Computed values

Crystal & Space group & Theory & Result \\
\hline
GaPSe2S2 & P1 & r²SCAN+rVV10 and r²SCAN & phonon frequency ω of the mode with the highest Raman intensity 212 1/cm; Raman peak area percent (strongest line) 23; Raman efficiency of the strongest peak 1600 ×10⁻⁹ per cm per sr; total Raman efficiency S_tot 6900 ×10⁻⁹ per cm per sr; isotropic average of the electronic dielectric tensor 6.01 \\
ordered MgTe0.8S0.2 & No. 119 & r²SCAN+rVV10 and r²SCAN & phonon frequency ω of the mode with the highest Raman intensity 275 1/cm; Raman peak area percent (strongest line) 60; Raman efficiency of the strongest peak 190 ×10⁻⁹ per cm per sr; total Raman efficiency S_tot 320 ×10⁻⁹ per cm per sr; isotropic average of the electronic dielectric tensor 4.83 \\
Al2Ag2Se3S & No. 5 & DFT (r2SCAN) & phonon frequency ω of the mode with the highest Raman intensity 236 1/cm; Raman peak area percent (strongest line) 28; Raman efficiency of the strongest peak 480 ×10⁻⁹ per cm per sr; total Raman efficiency S_tot 1700 ×10⁻⁹ per cm per sr; isotropic average of the electronic dielectric tensor 5.89 \\
SrZn2Ti2O7 & Imm2 & DFT (r2SCAN) & phonon frequency ω of the mode with the highest Raman intensity 712 1/cm; Raman peak area percent (strongest line) 10; Raman efficiency of the strongest peak 95 ×10⁻⁹ per cm per sr; total Raman efficiency S_tot 950 ×10⁻⁹ per cm per sr; isotropic average of the electronic dielectric tensor 4.49 \\
ordered Ga0.2Al0.8P & No. 44 & DFT (r2SCAN) & phonon frequency ω of the mode with the highest Raman intensity 436 1/cm; Raman peak area percent (strongest line) 12; Raman efficiency of the strongest peak 54 ×10⁻⁹ per cm per sr; total Raman efficiency S_tot 440 ×10⁻⁹ per cm per sr; isotropic average of the electronic dielectric tensor 7.70 \\
CaTeO3 & No. 4 & DFT (r2SCAN) & phonon frequency ω of the mode with the highest Raman intensity 803 1/cm; Raman peak area percent (strongest line) 19; Raman efficiency of the strongest peak 160 ×10⁻⁹ per cm per sr; total Raman efficiency S_tot 850 ×10⁻⁹ per cm per sr; isotropic average of the electronic dielectric tensor 3.28 \\
Zn2SiO4 & No. 121 & DFT (r2SCAN) & phonon frequency ω of the mode with the highest Raman intensity 846 1/cm; Raman peak area percent (strongest line) 47; Raman efficiency of the strongest peak 41 ×10⁻⁹ per cm per sr; total Raman efficiency S_tot 87 ×10⁻⁹ per cm per sr; isotropic average of the electronic dielectric tensor 3.03 \\
Heusler AlAu2Sc & - & DFT (r2SCAN) & phonon frequency ω of the mode with the highest Raman intensity 62 1/cm \\